Relaxed structures from a DFT study of these cases:
- N on O's site with added H near the interface of amorphous HfO2 on amorphous InGa3Zn2O8
- N on O's site near the interface of amorphous HfO2 on amorphous InGa3Zn2O8

They can include metastable forms and reference structures, such as a clean host or a free molecule. Learned potentials proposed many of the starting structures, and made any amorphous part.

A periodic cell (Ga30HHf40In10NO159Zn20, charge +1, net moment 1 μB), relaxed in r2SCAN:
261
Lattice="11 0 0 0 11 0 0 0 25.96" pbc="T T T"
O 6.315 8.397 0.001
Ga 0.884 4.844 0.198
O 0.614 1.303 0.346
Ga 1.828 9.336 0.543
O 4.29 10.979 0.648
O 4.522 5.735 0.728
O 0.599 7.995 0.784
O 10.28 5.819 0.945
O 3.47 8.452 0.908
Zn 4.77 1.879 0.98
In 9.716 2.442 1.06
O 7.699 9.961 1.334
Zn 7.276 0.852 1.714
O 1.836 5.5 1.69
O 7.179 5.862 1.697
Zn 7.095 7.965 1.781
In 9.788 9.829 1.817
O 1.028 10.346 1.914
Ga 1.386 1.283 2.098
O 6.232 2.608 2.122
Zn 5.722 4.564 2.094
Ga 4.508 9.763 2.083
O 3.146 2.007 2.151
O 0.584 3.027 2.338
Ga 0.505 6.77 2.269
O 9.068 7.787 2.299
O 9.339 0.872 2.454
O 8.906 3.722 2.544
Ga 8.896 5.608 2.504
In 3.465 6.767 2.45
Zn 2.623 3.821 2.669
O 5.24 8.068 2.849
O 5.755 0.052 2.97
O 1.694 7.857 3.16
O 4.225 4.883 3.351
O 3.334 10.149 3.458
Zn 7.571 2.842 3.614
O 10.578 5.797 3.558
Zn 4.025 0.99 3.684
Ga 1.492 9.668 3.716
Ga 0.14 4.056 3.837
O 1.161 0.758 4.038
O 10.303 9.648 3.975
O 8.146 6.08 4.239
Ga 6.742 10.64 4.444
In 10.073 0.791 4.487
O 1.868 4.237 4.538
In 9.075 7.948 4.464
Ga 5.467 7.878 4.698
O 7.117 8.88 4.666
O 3.464 6.891 4.833
O 8.001 0.981 4.901
O 10.216 2.955 4.987
O 6.562 3.593 5.02
Ga 3.421 5.047 5.109
O 3.655 1.961 5.239
Ga 7.201 5.204 5.498
O 1.617 9.346 5.58
O 5.893 6.449 5.734
O 5.872 0.205 5.96
In 1.872 1.27 6
Zn 5.035 2.926 6.083
Ga 2.756 8.038 6.061
O 4.558 8.691 6.298
O 9.724 7.913 6.444
O 10.812 0.327 6.542
Ga 7.447 1.101 6.739
Ga 10.379 3.409 6.747
Zn 0.009 9.323 6.665
O 4.006 4.539 6.785
Ga 4.72 10.373 7.082
O 8.002 5.149 7.175
O 10.563 5.173 7.193
O 0.985 2.664 7.32
O 3.027 0.051 7.384
Zn 5.64 7.245 7.424
O 6.248 2.311 7.467
O 9.045 2.283 7.494
Ga 9.132 6.591 7.575
O 2.028 7.448 7.652
O 8.305 10.728 7.757
Zn 1.011 5.848 8.094
Ga 9.904 0.634 8.187
O 7.417 7.579 8.255
In 7.591 3.621 8.594
O 5.752 10.254 8.587
Ga 4.178 4.709 8.678
O 0.371 9.828 8.656
Ga 7.453 9.375 8.795
O 4.513 6.741 8.9
Ga 2.167 10.393 8.877
Zn 1.759 2.664 9
Zn 5.435 1.589 9.097
O 3.73 2.92 9.113
O 10.177 6.924 9.197
O 5.953 4.697 9.326
Ga 2.816 7.433 9.397
H 10.204 3.56 9.512
O 2.356 5.48 9.521
O 3.382 9.213 9.59
O 9.416 4.036 9.806
O 7.153 2.071 9.884
O 1.912 0.821 9.962
O 9.915 1.023 10.03
Ga 10.717 8.689 10.004
O 8.92 9.256 10.129
In 6.318 6.605 10.193
O 6.452 8.796 10.491
O 4.796 0.703 10.631
Ga 9.712 5.758 10.563
O 1.319 7.802 10.588
Ga 4.871 9.89 10.569
O 1.177 3.19 10.786
Ga 8.285 1.27 10.96
Zn 0.476 0.447 11.148
In 3.351 2.062 11.132
Ga 1.904 4.919 11.335
N 7.985 5.761 11.271
O 3.524 4.064 11.735
O 0.028 5.283 11.72
Ga 7.878 9.219 11.671
O 0.06 9.604 11.814
O 5.12 6.585 11.911
In 10.541 3.055 12.248
O 7.615 10.983 12.167
O 4.622 9.419 12.34
O 8.528 2.367 12.428
Ga 1.166 8.084 12.469
Zn 7.836 4.297 12.584
Ga 4.827 4.957 12.594
O 2.082 6.343 12.802
O 3.039 1.084 12.902
O 0.217 1.185 12.956
O 7.712 8.072 13.038
Zn 5.734 8.027 13.105
O 6.125 3.856 13.262
O 10.637 7.463 13.418
Zn 3.506 10.278 13.543
Zn 10.372 10.403 13.451
O 1.151 3.674 13.568
O 9.489 4.406 13.74
Hf 0.226 5.562 13.893
O 2.185 8.691 13.977
Hf 7.379 0.95 14.104
Hf 1.887 1.937 14.252
O 4.224 5.274 14.364
Zn 9.027 7.689 14.456
O 8.828 10.752 14.641
Hf 3.181 6.961 14.65
O 4.983 7.916 14.888
O 5.723 1.905 14.999
O 0.246 10.447 15.151
O 6.18 10.515 15.2
O 8.577 2.201 15.288
Hf 5.308 3.85 15.277
O 1.638 5.78 15.334
O 3.004 10.949 15.342
O 3.203 2.88 15.526
O 10.045 5.949 15.642
O 7.071 4.951 15.711
Hf 8.947 4.19 15.823
O 0.72 1.83 15.907
O 8.069 8.011 16.043
Hf 9.959 0.813 16.089
Hf 1.579 9.44 16.164
Hf 4.719 0.601 16.308
Hf 6.195 8.76 16.356
O 2.752 7.71 16.558
O 0.008 8.098 16.8
O 10.966 4.021 16.961
Hf 0.643 6.173 17.067
Hf 1.89 2.978 17.226
O 5.283 4.001 17.27
O 4.714 9.772 17.405
O 9.918 10.392 17.541
O 5.509 7.197 17.584
O 6.049 1.154 17.728
O 8.43 4.265 17.752
Hf 9.097 8.482 17.791
O 3.522 1.761 17.878
O 9.592 1.843 17.864
Hf 6.779 5.544 17.895
O 2.08 10.159 17.886
O 2.162 4.845 17.999
O 7.331 9.563 18.027
Hf 3.69 8.052 18.413
O 1.072 1.814 18.699
O 8.216 6.809 18.662
Hf 5.29 2.769 18.909
Hf 10.105 3.632 18.882
O 10.757 5.739 18.881
O 1.705 7.531 19.009
Hf 10.184 0.46 19.247
Hf 6.584 0.002 19.37
Hf 2.714 0.475 19.366
O 6.161 4.672 19.576
O 3.876 6.396 19.639
O 10.129 8.392 19.568
O 6.999 2.071 19.862
Hf 1.815 5.632 19.925
O 4.692 0.926 20.027
O 3.484 9.423 19.99
O 0.837 10.733 20.195
O 8.49 10.804 20.159
O 0.76 3.929 20.33
O 8.895 4.5 20.253
Hf 9.469 6.464 20.445
O 9.899 2.089 20.47
O 4.157 3.426 20.462
Hf 0.917 8.736 20.54
O 6.237 9.788 21.012
O 2.39 1.58 21.16
Hf 4.756 5.309 21.224
Hf 7.638 3.303 21.316
O 0.418 6.757 21.274
O 8.087 7.673 21.323
Hf 0.595 2.322 21.533
O 2.688 5.601 21.749
Hf 4.425 9.043 21.855
Hf 8.196 9.61 21.856
O 5.333 7.184 22.001
O 10.334 9.446 21.965
Hf 4.216 2.009 22.055
O 6.643 4.899 22.068
O 2.331 8.429 22.079
O 9.152 5.687 22.449
O 6.233 2.146 22.512
O 4.232 10.952 22.52
O 4.245 3.979 22.926
O 8.704 2.831 22.967
Hf 7.278 6.671 22.959
O 0.486 3.49 23.133
Hf 1.666 6.765 23.085
O 0.464 0.94 23.221
O 7.288 8.691 23.524
O 8.739 10.757 23.515
Hf 10.734 10.158 23.781
Hf 9.659 4.397 23.907
O 3.188 1.705 24.032
O 0.366 8.195 23.966
O 4.304 8.907 24.003
Hf 7.11 2.193 24.409
O 3.13 6.363 24.404
O 0.344 5.786 24.512
O 5.823 5.968 24.476
Hf 3.937 10.841 24.554
O 6.082 0.296 24.667
Hf 1.278 2.188 24.662
O 8.532 6.483 24.72
Hf 4.156 4.486 24.819
O 1.923 10.267 24.934
O 8.069 3.877 25.136
Hf 7.531 9.98 25.168
O 5.436 2.997 25.402
Hf 10.218 7.349 25.398
Hf 4.669 7.456 25.363
O 10.7 3.492 25.525
O 2.35 3.817 25.491
O 9.645 9.403 25.532
Zn 7.213 5.45 25.811
O 8.209 1.227 25.87

A periodic cell (Ga30HHf40In10NO159Zn20, charge +1, net moment 1 μB), relaxed in r2SCAN:
261
Lattice="11 0 0 0 11 0 0 0 25.96" pbc="T T T"
O 6.327 8.392 0.002
Ga 0.883 4.843 0.205
O 0.615 1.299 0.348
Ga 1.832 9.329 0.552
O 4.308 10.975 0.649
O 4.528 5.736 0.719
O 0.615 7.977 0.778
O 10.281 5.818 0.949
O 3.479 8.454 0.907
Zn 4.776 1.879 0.987
In 9.713 2.439 1.068
O 7.699 9.961 1.339
Zn 7.277 0.85 1.728
O 1.842 5.496 1.691
O 7.183 5.86 1.713
Zn 7.098 7.964 1.789
In 9.784 9.833 1.836
O 1.02 10.341 1.917
Ga 1.383 1.281 2.105
O 3.144 2.004 2.146
O 6.242 2.597 2.127
Zn 5.747 4.551 2.141
Ga 4.516 9.764 2.09
O 0.579 3.022 2.345
Ga 0.512 6.765 2.275
O 9.07 7.787 2.309
In 3.472 6.763 2.449
O 9.333 0.876 2.47
O 8.907 3.722 2.547
Ga 8.9 5.606 2.526
Zn 2.622 3.816 2.667
O 5.246 8.069 2.847
O 5.761 0.05 2.99
O 1.7 7.86 3.156
O 4.223 4.881 3.343
O 3.332 10.157 3.453
Zn 7.597 2.825 3.633
O 10.587 5.79 3.56
Zn 4.034 0.996 3.682
Ga 1.495 9.669 3.72
Ga 0.139 4.049 3.853
O 1.162 0.76 4.043
O 10.295 9.656 3.99
O 8.164 6.074 4.267
In 10.075 0.797 4.512
O 1.874 4.229 4.532
In 9.066 7.956 4.477
Ga 6.743 10.659 4.476
Ga 5.472 7.88 4.696
O 7.115 8.895 4.675
O 3.473 6.885 4.825
O 8.002 1.004 4.924
O 10.202 2.962 5.005
O 6.544 3.626 4.975
Ga 3.425 5.04 5.106
O 3.675 1.979 5.228
Ga 7.213 5.198 5.533
O 1.61 9.333 5.577
O 5.915 6.462 5.738
O 5.881 0.229 5.993
In 1.889 1.3 5.992
Zn 5.06 2.939 6.078
Ga 2.751 8.025 6.053
O 4.551 8.698 6.279
O 9.713 7.922 6.453
O 10.825 0.342 6.564
Zn 0.002 9.333 6.66
Ga 7.458 1.135 6.779
Ga 10.373 3.411 6.777
O 4.028 4.554 6.775
Ga 4.714 10.373 7.079
O 8.004 5.12 7.215
O 10.564 5.182 7.179
O 1.017 2.712 7.275
O 3.026 0.059 7.366
Zn 5.632 7.271 7.414
O 9.061 2.276 7.531
O 6.281 2.379 7.468
Ga 9.144 6.572 7.565
O 2.029 7.433 7.643
O 8.312 10.722 7.755
Zn 0.996 5.84 8.124
Ga 9.906 0.63 8.219
O 7.422 7.557 8.25
O 5.746 10.175 8.575
In 7.685 3.613 8.726
Ga 4.191 4.717 8.668
O 0.358 9.818 8.651
Ga 7.465 9.355 8.762
O 4.53 6.734 8.892
Ga 2.152 10.4 8.851
Zn 1.689 2.712 8.986
Zn 5.379 1.704 9.066
O 3.695 2.944 9.081
O 10.193 6.9 9.185
O 5.951 4.648 9.371
Ga 2.824 7.433 9.38
O 2.367 5.499 9.525
O 3.37 9.216 9.551
O 7.147 1.944 9.83
O 1.869 0.834 9.917
Ga 10.73 8.661 9.993
O 9.895 0.975 10.075
O 9.312 3.969 10.104
O 8.93 9.213 10.113
In 6.351 6.57 10.154
O 4.736 0.723 10.546
Ga 9.7 5.718 10.537
O 6.448 8.773 10.489
Ga 4.879 9.914 10.48
O 1.334 7.82 10.592
O 1.253 3.197 10.791
Ga 8.258 1.241 10.979
Zn 0.487 0.43 11.146
In 3.305 2.08 11.094
Ga 1.927 4.937 11.338
N 8.019 5.888 11.356
Ga 7.866 9.23 11.614
O 3.549 4.075 11.727
O 0.067 5.347 11.697
O 0.056 9.605 11.825
O 5.154 6.581 11.89
In 10.462 3.098 12.005
O 7.599 10.934 12.178
O 4.603 9.491 12.275
O 8.427 2.307 12.488
Zn 7.832 4.299 12.55
Ga 1.17 8.095 12.47
Ga 4.847 4.959 12.583
O 2.11 6.364 12.804
H 7.961 7.2 12.779
O 2.982 1.108 12.875
O 0.152 1.261 12.907
Zn 5.594 8.067 13.046
O 7.686 8.098 13.056
O 6.132 3.855 13.268
O 10.656 7.478 13.447
Zn 10.347 10.478 13.417
O 1.135 3.708 13.465
Zn 3.476 10.322 13.491
O 9.487 4.381 13.703
Hf 0.212 5.529 13.849
O 2.209 8.706 13.969
Hf 7.389 1.02 14.071
Hf 1.826 2.013 14.186
O 4.228 5.279 14.35
Hf 3.151 6.935 14.642
O 8.813 10.793 14.621
O 4.968 7.904 14.857
O 5.705 1.894 14.99
Zn 9.673 7.886 15.029
O 0.193 10.383 15.148
O 6.173 10.496 15.194
O 8.559 2.214 15.313
Hf 5.279 3.838 15.268
O 1.62 5.749 15.315
O 3.002 10.949 15.323
O 3.16 2.918 15.494
O 10.067 5.918 15.645
O 7.047 4.95 15.704
Hf 8.916 4.202 15.789
O 0.705 1.812 15.864
Hf 9.941 0.809 16.086
O 8.105 8.075 16.071
Hf 1.643 9.489 16.115
Hf 4.735 0.557 16.297
Hf 6.189 8.733 16.308
O 2.695 7.689 16.554
O 10.942 8.091 16.71
O 10.989 4.015 16.961
Hf 0.671 6.169 17.074
Hf 1.883 2.972 17.2
O 5.28 3.977 17.263
O 4.669 9.713 17.331
O 5.499 7.165 17.547
O 9.865 10.392 17.548
O 6.026 1.115 17.743
O 8.439 4.279 17.729
O 3.514 1.759 17.867
O 9.588 1.846 17.858
Hf 6.766 5.524 17.892
Hf 9 8.518 17.894
O 2.058 10.176 17.869
O 2.174 4.838 17.995
O 7.244 9.539 18.079
Hf 3.686 8.029 18.397
O 1.061 1.799 18.68
O 8.181 6.799 18.694
Hf 5.273 2.757 18.907
Hf 10.106 3.631 18.865
O 10.752 5.735 18.872
O 1.69 7.517 18.985
Hf 10.195 0.469 19.24
Hf 6.578 0.013 19.416
Hf 2.702 0.479 19.359
O 6.147 4.658 19.571
O 3.873 6.391 19.638
O 10.132 8.376 19.581
O 6.995 2.069 19.86
Hf 1.815 5.621 19.926
O 4.681 0.922 20.035
O 3.495 9.408 19.967
O 8.888 4.487 20.239
O 0.841 10.718 20.185
O 8.503 10.784 20.156
O 0.756 3.922 20.319
O 9.895 2.084 20.471
O 4.149 3.421 20.464
Hf 9.47 6.442 20.455
Hf 0.92 8.726 20.544
O 6.245 9.8 21.054
O 2.377 1.584 21.154
Hf 4.755 5.303 21.228
Hf 7.638 3.298 21.321
O 0.422 6.744 21.272
O 8.101 7.67 21.33
Hf 0.584 2.326 21.544
O 2.688 5.593 21.748
Hf 4.422 9.038 21.856
Hf 8.214 9.604 21.873
O 5.337 7.182 21.997
O 10.353 9.443 21.971
Hf 4.205 2.008 22.063
O 6.644 4.895 22.063
O 2.333 8.419 22.072
O 9.152 5.669 22.441
O 6.227 2.141 22.507
O 4.209 10.948 22.517
O 4.247 3.979 22.93
O 8.698 2.831 22.974
Hf 7.283 6.664 22.963
O 0.483 3.494 23.139
Hf 1.666 6.754 23.092
O 0.469 0.94 23.226
O 7.318 8.678 23.539
O 8.756 10.753 23.523
Hf 10.751 10.153 23.793
Hf 9.649 4.4 23.926
O 3.187 1.702 24.036
O 0.37 8.186 23.969
O 4.314 8.904 23.999
Hf 7.106 2.184 24.412
O 3.138 6.364 24.399
O 0.345 5.781 24.515
O 5.834 5.966 24.476
Hf 3.94 10.836 24.557
O 6.085 0.285 24.652
Hf 1.278 2.19 24.669
O 8.547 6.446 24.716
Hf 4.16 4.486 24.829
O 1.925 10.258 24.939
O 8.064 3.864 25.152
Hf 7.54 9.981 25.178
O 5.434 2.988 25.4
Hf 10.221 7.346 25.406
Hf 4.678 7.454 25.367
O 10.699 3.489 25.531
O 2.351 3.818 25.491
O 9.654 9.398 25.543
Zn 7.211 5.442 25.826
O 8.206 1.214 25.87

A periodic cell (Ga30HHf40In10NO159Zn20, charge +1, net moment 1 μB), relaxed in r2SCAN:
261
Lattice="11 0 0 0 11 0 0 0 25.96" pbc="T T T"
O 6.318 8.399 -0.001
Ga 0.876 4.851 0.201
O 0.616 1.316 0.355
Ga 1.826 9.345 0.551
O 4.523 5.743 0.726
O 4.299 10.982 0.654
O 0.587 8.011 0.798
O 10.279 5.83 0.949
O 3.468 8.459 0.913
Zn 4.772 1.886 0.984
In 9.718 2.446 1.072
O 7.697 9.969 1.331
Zn 7.278 0.857 1.724
O 1.837 5.508 1.689
O 7.181 5.866 1.709
Zn 7.091 7.973 1.783
In 9.783 9.832 1.83
O 1.024 10.356 1.923
Ga 1.385 1.292 2.109
O 6.234 2.606 2.13
Zn 5.733 4.562 2.107
Ga 4.51 9.771 2.095
O 3.145 2.014 2.154
Ga 0.508 6.774 2.277
O 9.054 7.791 2.319
O 0.581 3.034 2.356
O 9.336 0.876 2.466
O 8.901 3.727 2.549
Ga 8.893 5.611 2.528
In 3.47 6.766 2.451
Zn 2.618 3.828 2.671
O 5.245 8.074 2.85
O 5.761 0.055 2.989
O 1.699 7.863 3.169
O 4.229 4.876 3.347
O 3.333 10.165 3.465
Zn 7.574 2.849 3.629
O 10.581 5.799 3.562
Zn 4.04 1.008 3.687
Ga 1.492 9.678 3.719
Ga 0.141 4.061 3.863
O 1.159 0.766 4.048
O 10.293 9.656 3.992
O 8.156 6.067 4.279
In 10.07 0.8 4.506
O 1.876 4.25 4.543
In 9.058 7.954 4.478
Ga 6.738 10.655 4.475
Ga 5.475 7.867 4.699
O 7.108 8.892 4.684
O 3.492 6.883 4.816
O 8 0.994 4.925
O 10.208 2.959 5.006
O 6.563 3.606 5.027
Ga 3.443 5.034 5.113
O 3.674 2 5.231
Ga 7.218 5.194 5.558
O 1.606 9.34 5.579
O 5.912 6.454 5.755
O 5.87 0.226 5.991
In 1.889 1.307 5.989
Ga 2.746 8.027 6.024
Zn 5.058 2.931 6.117
O 4.545 8.691 6.294
O 9.704 7.924 6.455
O 10.821 0.347 6.57
Zn 10.989 9.339 6.648
Ga 7.45 1.137 6.77
Ga 10.367 3.398 6.78
O 4.025 4.559 6.803
O 10.569 5.178 7.142
Ga 4.712 10.369 7.085
O 8.002 5.126 7.249
O 1.023 2.721 7.28
O 3.024 0.062 7.364
Zn 5.59 7.262 7.425
O 9.052 2.273 7.529
O 6.274 2.355 7.504
Ga 9.166 6.561 7.563
O 2.035 7.385 7.601
O 8.3 10.725 7.758
Zn 1.042 5.757 8.062
Ga 9.892 0.631 8.218
O 7.393 7.578 8.251
O 0.364 9.791 8.64
O 5.737 10.213 8.598
Ga 4.202 4.679 8.704
In 7.688 3.594 8.752
Ga 7.455 9.375 8.784
Ga 2.147 10.386 8.838
Zn 1.718 2.674 8.982
O 4.537 6.742 8.959
Zn 5.404 1.602 9.103
O 3.729 2.887 9.092
O 10.171 6.88 9.19
Ga 2.792 7.423 9.331
O 5.964 4.662 9.396
O 2.375 5.464 9.493
O 3.373 9.2 9.524
O 1.882 0.805 9.925
O 7.144 1.941 9.868
Ga 10.721 8.634 9.974
O 9.893 0.959 10.073
O 9.366 3.93 10.076
In 6.434 6.601 10.098
O 8.931 9.209 10.108
Ga 9.69 5.685 10.538
O 6.456 8.774 10.517
Ga 4.865 9.865 10.517
O 4.763 0.671 10.641
O 1.334 7.803 10.565
O 1.289 3.167 10.788
Ga 8.258 1.207 10.996
Zn 0.482 0.401 11.138
In 3.313 2.047 11.108
Ga 1.924 4.913 11.319
N 7.997 5.859 11.346
O 3.59 4.093 11.644
O 0.081 5.327 11.682
Ga 7.928 9.162 11.658
H 4.316 7.109 11.806
O 0.059 9.585 11.825
In 10.466 3.082 11.973
O 5.145 6.623 11.951
O 7.609 10.903 12.184
O 4.479 9.268 12.27
O 8.421 2.292 12.496
Ga 1.166 8.072 12.455
Zn 7.857 4.298 12.559
Ga 4.812 4.913 12.629
O 2.192 6.379 12.748
O 3 1.065 12.893
O 0.153 1.262 12.883
O 7.735 8.093 13.088
O 6.146 3.891 13.267
Zn 5.833 8.289 13.25
O 1.194 3.707 13.436
O 10.656 7.429 13.395
Zn 10.367 10.45 13.432
Zn 3.454 10.262 13.507
O 9.522 4.35 13.691
Hf 0.223 5.52 13.839
O 2.162 8.674 13.995
Hf 7.42 0.998 14.072
Hf 1.817 1.995 14.175
O 4.225 5.275 14.364
Zn 9.075 7.649 14.491
O 8.839 10.776 14.646
Hf 3.173 6.966 14.673
O 4.979 7.914 14.913
O 5.742 1.904 14.979
O 0.279 10.495 15.117
O 6.158 10.481 15.176
O 8.58 2.212 15.306
Hf 5.302 3.838 15.289
O 1.626 5.764 15.298
O 3.049 10.87 15.348
O 3.192 2.873 15.479
O 10.032 5.945 15.588
O 7.064 4.947 15.707
Hf 8.943 4.193 15.802
O 0.706 1.879 15.859
Hf 9.967 0.827 16.085
O 8.072 8.004 16.051
Hf 1.573 9.447 16.149
Hf 4.733 0.582 16.281
Hf 6.211 8.765 16.396
O 2.736 7.701 16.567
O 10.996 8.084 16.771
O 10.956 4.035 16.941
Hf 0.635 6.157 17.037
Hf 1.9 2.978 17.192
O 5.267 4.011 17.267
O 4.742 9.784 17.455
O 9.955 10.391 17.526
O 5.507 7.198 17.591
O 6.053 1.162 17.713
O 8.437 4.272 17.735
Hf 9.118 8.484 17.789
O 3.525 1.77 17.855
O 9.59 1.843 17.863
Hf 6.785 5.548 17.893
O 2.096 10.146 17.877
O 2.155 4.849 17.974
O 7.358 9.576 18.021
Hf 3.679 8.065 18.42
O 1.078 1.811 18.658
O 8.22 6.815 18.66
Hf 5.286 2.767 18.901
Hf 10.11 3.636 18.871
O 10.758 5.747 18.867
O 1.702 7.542 19.014
Hf 10.178 0.458 19.244
Hf 2.709 0.484 19.346
Hf 6.575 0.006 19.359
O 6.165 4.672 19.567
O 3.869 6.397 19.631
O 10.133 8.4 19.567
O 6.993 2.071 19.86
Hf 1.811 5.639 19.911
O 4.684 0.928 20.012
O 3.462 9.427 20.004
O 8.898 4.5 20.243
O 0.837 10.74 20.181
O 8.484 10.808 20.153
O 0.763 3.929 20.314
Hf 9.469 6.468 20.442
O 9.909 2.091 20.462
O 4.16 3.43 20.459
Hf 0.926 8.745 20.545
O 6.23 9.792 21.003
O 2.386 1.588 21.148
Hf 4.748 5.315 21.221
Hf 7.63 3.312 21.311
O 0.415 6.76 21.268
O 8.089 7.679 21.321
Hf 0.594 2.33 21.535
O 2.682 5.604 21.74
Hf 4.421 9.052 21.86
Hf 8.191 9.616 21.852
O 5.326 7.191 21.997
O 10.334 9.456 21.962
Hf 4.21 2.017 22.055
O 6.637 4.908 22.061
O 2.327 8.432 22.089
O 9.145 5.69 22.444
O 6.227 2.156 22.509
O 4.231 10.963 22.522
O 4.239 3.987 22.925
O 8.7 2.838 22.959
Hf 7.273 6.678 22.958
O 0.484 3.499 23.134
Hf 1.661 6.764 23.084
O 0.462 0.947 23.224
O 7.278 8.7 23.517
O 8.737 10.761 23.513
Hf 10.731 10.162 23.781
Hf 9.653 4.404 23.905
O 3.183 1.713 24.032
O 0.365 8.2 23.969
O 4.302 8.917 24.006
Hf 7.107 2.201 24.409
O 3.129 6.37 24.4
O 0.339 5.791 24.513
O 5.822 5.976 24.475
Hf 3.937 10.851 24.559
O 6.081 0.303 24.666
Hf 1.274 2.196 24.667
O 8.53 6.498 24.718
Hf 4.154 4.493 24.821
O 1.923 10.277 24.943
O 8.057 3.894 25.123
Hf 7.529 9.985 25.166
O 5.431 3.001 25.403
Hf 10.217 7.356 25.401
Hf 4.666 7.464 25.365
O 10.691 3.498 25.528
O 2.345 3.826 25.491
O 9.641 9.409 25.532
Zn 7.213 5.466 25.818
O 8.209 1.241 25.872
